Simulation summary

interstitial N segregated to the NiAl(110)/α-quartz SiO2(0001) interface with O termination of the SiO2, one solute atom per 1.74 nm², matched at 15:8 surface cells, rotated by 30°, SiO2 strained by 2.9% and 0.8% by GGA-PBEsol (remark: not checked against measurements; an idealized interface, with no sites tried inside the SiO2; the partner has distorted) -> segregation energy of the most favorable segregation site, with respect to an interstitial site in bulk NiAl (negative for binding) -2.57 eV
interstitial C atom at the Σ9 (221)[1-10] symmetric tilt boundary of CsCl-structured NiAl, one solute atom per 0.74 nm² by RPBE (remark: not checked against measurements) -> segregation energy of the most favorable segregation site, with respect to an interstitial site in bulk NiAl (negative for binding) -0.98 eV